Computed values

| Crystal | Symmetry | Functional | Line resistivity at 8 nm linewidth and 300 K (square cross-section, r2SCAN) [uOhm cm] |
|---|---|---|---|
| Os2TiAl | Fm-3m | DFT (r2SCAN) | 27.9 |
| BaPdP | P-6m2 | DFT (r2SCAN) | 30.2 |
| HfZnAl2 | P4/mmm | DFT (r2SCAN) | 23.4 |
| Ca3LaGa8 | P6/mmm | DFT (r2SCAN) | 72.7 |
| tetragonal Pt2Si | - | DFT (r2SCAN) | 11.3 |
| Ca2Pd3Ge | R-3m | DFT (r2SCAN) | 22.2 |
| YbAlSi | Cmcm | DFT (r2SCAN) | 30.3 |
| hexagonal ZrP | - | DFT (r2SCAN) | 46.8 |